Formula, Symmetry, Method, Result
Mg₃₀CoSnO₃₂, "P4/mmm, tetragonal", r²SCAN+U, "electrons per atom (filled shells, Co 3d) 7.2; band centre from the valence band top (filled shells, Co 3d) -4.55 eV; electrons per atom (filled shells, Sn 5s) 1.7; band centre from the valence band top (filled shells, Sn 5s) -4.84 eV; electrons per atom (filled shells, Sn 5p) 1.1; band centre from the valence band top (filled shells, Sn 5p) -6.83 eV"
LiThF5, I41/a, r2SCAN, electron density of states mass 24 m_e; effective density of conduction states at 300 K 3e+21 per cm³; distance to the next conduction band 0.00 eV; hole mass 6.3 m_e; hole density of states mass 6.7 m_e; effective density of valence states at 300 K 4.3e+20 per cm³
CaAg₂Al₂, "P4/nmm, tetragonal", r2SCAN, states at the Fermi level per eV per atom of its element (Ca 3d) 0.47; states at the Fermi level per eV per atom of its element (Ag 4d) 0.067; states at the Fermi level per eV per atom of its element (Al 3p) 0.63
C28H16Cu2F8N2O10, P-1, r²SCAN+rVV10 shifted to the HSE06 gap, refractive index at 589 nm (at 19° from a) 1.52; refractive index at 589 nm (at 58° from c) 1.79; refractive index at 589 nm (at 37° from b) 1.83
UCo₅, "R3̄m, rhombohedral", r2SCAN, colour CIELAB (L*) 81; colour CIELAB (a*) 0.00; colour CIELAB (b*) 2; colour CIELAB (C*) 2
Tl₂NpGeS₄, "P2/m, monoclinic", r²SCAN+rVV10 shifted to the HSE06 gap, calculated onset above band gap 0.36 eV; onset of direct absorption at 10 per μm 2.61 eV; direct absorption at 589 nm 5.1 per μm; efficiency of an ideal solar cell 0.5 μm thick by direct absorption 22.3 %
AgAuSn6, R-3, r2SCAN, reflectance (450 nm) 81 %; reflectance (550 nm) 80 %; reflectance (633 nm) 81 %; reflectance (650 nm) 82 %
CuAs₂F₈, "C2/m, monoclinic", r²SCAN+rVV10 shifted to the HSE06 gap, refractive index at long wavelengths 1.54; electronic permittivity 2.38; refractive index at 589 nm 1.56; birefringence at long wavelengths 0.136; birefringence at 589 nm 0.151; Abbe number 39